Calculations on rhombohedral O$_6$ScTa$_3$ in R-3 with r²SCAN yield a density of states at the Fermi level of 0.131 per eV per atom.